Simulation summary

compound  space group  method  DOS near E$_{F}$ (about ±0.2 eV) [states/eV per atom]
ZrTa$_{3}$B$_{4}$  Pmm2  GAM  0.223